a single Ni atom adsorbed on a suspended 2H-MoS<sub>2</sub> monolayer was studied in rev-vdW-DF2 (remark: not checked against measurements), where its binding energy of the free neutral atom to the sheet (positive if bound) equals 3.43 eV.
Within r2SCAN+rVV10, a single P atom adsorbed on a suspended 2H-WS<sub>2</sub> monolayer (remark: the same atoms are lower as another defect; not checked against measurements) is found to have a binding energy of the free neutral atom to the sheet (positive if bound) of 0.57 eV.